PBEsol run on γ-Cu3Sn [#225] finished: E_form = 0.0 eV per atom; vs experiment: Cu3Sn (phase not stated): formation enthalpy -30.1 kJ/mol
LDA run on Sb4PO4Cl [C2/m] finished: E_form = -0.9 eV per atom